formula, symmetry, method, result
BaBiAsO6, P312, r2SCAN, electron mass (in the ab plane) 0.45 m_e; electron mass (along c) 0.93 m_e
Al2S3, Cc, r2SCAN, electron mass (at 2° from the normal to the ab plane) 0.32 m_e; electron mass (along b) 0.80 m_e; electron mass (at 2° from a) 1.7 m_e
C14H10FNO2, P-1, r²SCAN+rVV10, electron mass (at 3° from [110]) 0.99 m_e; electron mass (at 11° from [1−10]) 3.5 m_e
Na3Nd3ZrSe8, R-3m, r²SCAN+rVV10, electron mass (in the ab plane) 0.48 m_e; electron mass (along c) 1.9 m_e